First-principles data

ωB97X-D3(BJ) run on gas-phase metathesis reaction between Hf(N(CH3)2)4 and SiCl4 yielding Hf(N(CH3)2)3Cl plus SiCl3N(CH3)2 finished: new Hf–Cl bond length in the first product = 2.41 angstrom, Mayer bond order of the first product's new hafnium–chlorine bond = 1.01, Hirshfeld charge q(Hf) in the first product = 0.65 e, Si-N distance (new bond, second product) = 1.68 angstrom, Si–N Mayer bond order in the second product (new bond) = 1.27, Hirshfeld atomic charge of Si in the second reaction product = 0.38 e
HSE06 run on β-trisilicon tetranitride [P63/m, #176], B–O defect pair (BSi–ON), N site with Si coordination number 3 and average bond distance 1.73 Å, supercell moment 0 μB for charge 0, 1 μB for charge -1 (remark: one charge is never the lowest (negative U); such barriers missed their lab check, and real ones can be far lower) finished: electron capture barrier E_b (classical, CCD, initial charge state q = 0) = 0.19 eV